{"formula": "MoH3F3", "sg": "R3m", "xc": "rMS-RPBEl", "remark": "doubtful", "average electron effective mass [m_0]": 2.53}
{"formula": "Ba3SrFe2S9", "sg": "P3m1", "xc": "r2SCAN meta-GGA", "remark": "not the ground state", "total magnetic moment per atom [μ_B/atom]": 0.00}
{"formula": "BaSrSnS4", "sg": "I4mm", "xc": "GLLB-SC", "orientationally averaged effective hole mass (harmonic average) [m_0]": 1.111}
{"formula": "Hg4ZnSeTe4", "sg": "I-4m2", "case": "+2% biaxial strain in (001), no Poisson relaxation", "xc": "DFT (PBEsol)", "E_strained − E_unstrained [meV/atom]": 7.209, "mean in-plane stress (negative in compression) [GPa]": 1.756}
{"formula": "Sr2Au3Ag4", "sg": "Fmmm", "case": "uniaxial [001] strain of -1.5%", "xc": "r2SCAN meta-GGA", "unit-cell parameter a [Å]": 5.572, "unit-cell edge length b [Å]": 9.785, "c-axis length [Å]": 14.26, "density [g/cm³]": 10.23, "avg. NN distance r_NN [Å]": 2.870, "d_min(Sr–first shell) [Å]": 3.236}
{"formula": "Ba3SrFe2O9", "sg": "P-3m1", "xc": "DFT (PBEsol)", "volume [Å3/atom]": 13.6}
{"formula": "BeHg3S4", "sg": "P-43m", "case": "at 2 GPa", "xc": "DFT (PBEsol)", "volume [Å3/atom]": 21.5}
{"formula": "Sn2GeN", "sg": "P63/mmc", "xc": "LAK", "remark": "doubtful: it includes the strain energy of another functional's geometry", "E_f [eV/atom]": 0.68}
{"formula": "Fe2NiZnN", "sg": "P4/mmm", "xc": "PBEsol+SOC", "total magnetic moment per atom [μ_B/atom]": 0.75}
{"formula": "Cu2BiScSe4", "sg": "I-42m", "xc": "DFT (PBEsol)", "calculated E_gap [eV]": 0.69}
{"formula": "CoPt3Ni4", "sg": "Imm2", "case": "+2% biaxial strain in the (100) plane, other dimensions held", "xc": "EAM (force field)", "E_strained − E_unstrained [meV/atom]": 12.34, "mean in-plane stress (negative in compression) [GPa]": 7.794}
{"formula": "Ca2RuCoSn4", "sg": "Amm2", "case": "biaxially strained by +1.5% in the (001) plane", "xc": "MACE-MPA-0 (machine-learned potential)", "E_strained − E_unstrained [meV/atom]": 4.412, "mean in-plane stress (negative in compression) [GPa]": 2.102}
{"formula": "AgCoCu2Al6", "sg": "P3m1", "xc": "mBEEF", "calculated E_gap [eV]": 0.00}
{"formula": "UGeO4", "sg": "I41/amd", "xc": "EV93", "maximum local spin moment [Bohr magnetons]": 1.991}
{"formula": "Ca4Au4AlCd", "sg": "Pmmm", "xc": "r2SCAN meta-GGA", "E_f [eV/atom]": -0.71}
{"formula": "Co4Fe3Pd", "sg": "P-6m2", "xc": "OFR2", "volume [Å3/atom]": 11.4}